Computed values

1. TiRuW₂N₄ (No. 25): HSE06 (remark: doubtful: it includes the strain energy of another functional's geometry) enthalpy of formation -0.37 eV/atom
2. InAl₄Sb₄P (No. 8): PET-MAD-S 1.6+D3(BJ) (machine-learned potential) enthalpy of formation -0.27 eV/atom
3. TaWSi₂C₄ (No. 156): MS-PBEl enthalpy of formation 0.16 eV/atom
4. YCuGe (P63mc): MACE-MPA-0 (machine-learned potential) enthalpy of formation -0.70 eV/atom
5. ScZn2GaAl (Imm2): rMS-RPBEl (remark: doubtful: it includes the strain energy of another functional's geometry) enthalpy of formation -0.33 eV/atom
6. wurtzite-kesterite Ag₂ZnSiS₄: PET-OMAD-S+D3(BJ) (machine-learned potential) enthalpy of formation -0.56 eV/atom
7. MgAg3 (Pmmm): HSE06 (remark: doubtful: it includes the strain energy of another functional's geometry) enthalpy of formation -0.12 eV/atom
8. YAu₃Ge (No. 99): HSE06 enthalpy of formation -0.49 eV/atom